Calculated properties

InP, As_In, defect charge of +2 by r2SCAN -> isotropic on-site force constant of As 10.8 eV/Å²
MgO, As_i, defect charge of +3 by r2SCAN -> on-site spring constant k_min of arsenic in the most compliant direction 30.1 eV/Å², on-site force constant of As along the intermediate principal axis 30.1 eV/Å², on-site IFC of As (stiffest axis) 42.5 eV/Å²
GaP, As_P, charge-neutral by r2SCAN -> isotropic on-site force constant of As 12.7 eV/Å²
GaN, As_N, q = +1, 1 unpaired spin by r2SCAN (remark: rough, as its electronic state depends on the k-points; sensitive to a small gap between the defect's levels) -> on-site spring constant k_min of arsenic in the most compliant direction 14.8 eV/Å², on-site force constant of As along the intermediate principal axis 18.3 eV/Å², on-site IFC of As (stiffest axis) 20.6 eV/Å²
beta-Ga2O3, As_O, 3-fold O site with 2 tetrahedral Ga neighbors, q = -1, As off-center after relaxation by r2SCAN -> on-site spring constant k_min of arsenic in the most compliant direction 12.1 eV/Å², on-site force constant of As along the intermediate principal axis 19.6 eV/Å², on-site IFC of As (stiffest axis) 26.7 eV/Å²
AlAs by PBEsol -> isotropic on-site force constant of As 10.4 eV/Å²